rhombohedral NiB4 (R-3m), gallium replacing boron (7-fold site), 1 of 52 replaced | r2SCAN+SOC | substitutional energy 1.4 eV